- α-cristobalite SiO2(101) with 4.9 NH2 per nm², etch step (*O)3Si(NH2) + HF(g) → (*O)3SiF + NH3(g) (HF replacing NH2, with a neighbouring group of the surface as the proton's relay), supercell cross-section 1.63 nm²: r2SCAN+rVV10 (remark: the surface is metastable, as it has a lower form) change in zero-point energy from the adsorbed reactant to the transition state 0.04 eV, ZPE correction to the transition-state energy relative to the separated reactants 0.13 eV, ZPE correction to E_ads (before reaction) 0.09 eV, zero-point contribution to ΔE_rxn from separated reactants to separated products 0.04 eV